Calculated properties

WMo8Pt3 (space group P2/m), neutral Pt-on-Mo antisite (site 5 of 5), 24-atom cell
functional: HSE
density of states within about 0.4 eV of the Fermi level: 0.602 states/eV per atom

fluorite-type platinum dialuminide
functional: SCAN
density of states within about 0.4 eV of the Fermi level: 0.372 states/eV per atom